anti-Ruddlesden-Popper Na4OI2 (1 0 0) surface, t_film = 6.9 Å | HISS | calculated minimum direct band gap: 3.802 eV
RbSnCl3 (P21/m), (100) surface, 22.0 Å film | HSE06 | calculated minimum direct band gap: 4.108 eV
Mo2S2SeTe (C2/m), sheet, 2 layers | optB86b-vdW | calculated minimum direct band gap: 1.370 eV
RuAsSe (0 1 0) surface (P21/c), t_film = 9.1 Å | HSE06 | calculated minimum direct band gap: 0.565 eV
ordered InSe0.75S0.25 (Pm) | LDA | calculated minimum direct band gap: 0.312 eV
Zn3S2Te (10-10) surface (P63mc), t_film = 6.8 Å | HSE03+SOC | calculated minimum direct band gap: 1.327 eV
MgAg2GeS4 (I-4), (100) surface, 11.3 Å film | HSE06 | calculated minimum direct band gap: 2.525 eV
BiSb2GaTe6 (Cm) | HSE06+D3 | calculated minimum direct band gap: 0.732 eV